Simulation summary

* FeScIrO6 in P-31c: r2SCAN+U principal EFG component Vzz at the Ir site 1.76 ×10²¹ V/m², quadrupole asymmetry parameter for iridium 0.00, size of the Ir NMR quadrupolar coupling CQ 34.7 MHz, max. NQR freq. (Ir) 17.3 MHz
* MnPt12Sn3 in P4/mmm: r2SCAN principal EFG component Vzz at the Mn site -0.16 ×10²¹ V/m²
* Pt2AgZn2 in P4/mbm: r2SCAN principal EFG component Vzz at the Pt site -14.6 ×10²¹ V/m², quadrupole asymmetry parameter for platinum 0.93
* Mg2HfPt9 in P4/mmm: r2SCAN principal EFG component Vzz at the Hf site -1.89 ×10²¹ V/m²
* Sc3MgIr2 in P4/mmm: r2SCAN principal EFG component Vzz at the Ir site 7.94 ×10²¹ V/m², quadrupole asymmetry parameter for iridium 0.00
* Zr2IrZn in P21/m: r2SCAN principal EFG component Vzz at the Ir site 30.7 ×10²¹ V/m², quadrupole asymmetry parameter for iridium 0.19, size of the Ir NMR quadrupolar coupling CQ 606 MHz, max. NQR freq. (Ir) 305 MHz
* RbBiHg2Br8 in P-1: r2SCAN+rVV10 principal EFG component Vzz at the Hg site -33.8 ×10²¹ V/m², quadrupole asymmetry parameter for mercury 0.37, size of the Hg NMR quadrupolar coupling CQ 316 MHz, max. NQR freq. (Hg) 162 MHz
* Rb3MgHg2Cl9 in P-3m1: r2SCAN+rVV10 principal EFG component Vzz at the Hg site -0.49 ×10²¹ V/m², quadrupole asymmetry parameter for mercury 0.00
* Ir2Cu3Zn3 in Pmmm: r2SCAN principal EFG component Vzz at the Ir site 3.41 ×10²¹ V/m², quadrupole asymmetry parameter for iridium 0.32, size of the Ir NMR quadrupolar coupling CQ 67.3 MHz, max. NQR freq. (Ir) 34.2 MHz
* ScIrGe in P-62m: r2SCAN principal EFG component Vzz at the Ir site 11.3 ×10²¹ V/m², quadrupole asymmetry parameter for iridium 0.16
* HgIn4As4Se in R3m: r2SCAN+rVV10 principal EFG component Vzz at the Hg site -19.4 ×10²¹ V/m², quadrupole asymmetry parameter for mercury 0.00, size of the Hg NMR quadrupolar coupling CQ 182 MHz, max. NQR freq. (Hg) 90.9 MHz
* Ba2AuGa4Ge3 in P-4m2: r2SCAN principal EFG component Vzz at the Au site -14.5 ×10²¹ V/m², quadrupole asymmetry parameter for gold 0.00
* AuSnSb2 in Cmmm: r2SCAN+rVV10 principal EFG component Vzz at the Au site 10.8 ×10²¹ V/m², quadrupole asymmetry parameter for gold 0.51, size of the Au NMR quadrupolar coupling CQ 143 MHz, max. NQR freq. (Au) 74.5 MHz
* Pt3Ga2 in P63/mmc: r2SCAN principal EFG component Vzz at the Pt site -21.1 ×10²¹ V/m², quadrupole asymmetry parameter for platinum 0.69
* Pt2TiIn in Pmmn: r2SCAN principal EFG component Vzz at the Pt site 1.32 ×10²¹ V/m², quadrupole asymmetry parameter for platinum 0.21
* Pd6AuBi in P4/mmm: r2SCAN principal EFG component Vzz at the Au site -2.00 ×10²¹ V/m², quadrupole asymmetry parameter for gold 0.00, size of the Au NMR quadrupolar coupling CQ 26.4 MHz, max. NQR freq. (Au) 13.2 MHz, principal EFG component Vzz at the Bi site -0.23 ×10²¹ V/m²